DFT results

Sc2Si4O11 in P-1, +1.6% uniaxial strain along [100] by r²SCAN+D3(BJ) (remark: doubtful) → electron band mass 1.64 m_0
W2MoSe4Te2 in P3m1, +1.5% biaxial strain in the (0001) plane, other dimensions held by rev-vdW-DF2 → electron band mass 0.46 m_0
LiScRhSb in F-43m by AM05 → electron band mass 0.50 m_0
orthorhombic ordered ZnS₀.₂₅Se₀.₇₅ in Amm2, #38, uniaxially strained by -1.5% along [010] by r2SCAN → electron band mass 0.15 m_0
trigonal Sn₂Al₂BaO₈ in P3̄, #147 by LAK → electron band mass 0.45 m_0
tetragonal WK₄O₅ in I4, #79, under biaxial strain of -1% in the (110) plane by r2SCAN → electron band mass 0.82 m_0
Pb2SnSSe2 in Imm2 by r²SCAN-L (remark: doubtful: the gap is so narrow that the bands may be inverted) → electron band mass 0.12 m_0
monoclinic Pb₇S₅Se₂ in C2/m, #12, (001) plane strained biaxially by +3%, remaining dimensions unchanged by PBEsol (remark: doubtful: the gap is so narrow that the bands may be inverted) → electron band mass 0.14 m_0
rhombohedral Mg₂Pb₃Se₅ in R3̄m, #166 by PBEsol (remark: doubtful: the gap is so narrow that the bands may be inverted) → electron band mass 0.25 m_0
triclinic C₄H₁₂Sb₁₀S₈ in P1̄, #2, at p = 2 GPa by r²SCAN+D3(BJ) → electron band mass 0.76 m_0
C5H4N2O3Se2 in P-1, on the lattice of C5H4N2O3S2 by rVV10 → electron band mass 2.35 m_0
tetragonal ordered Sn₀.₅Ge₀.₅S₂ in P4̄2c, #112 by LDA → electron band mass 0.23 m_0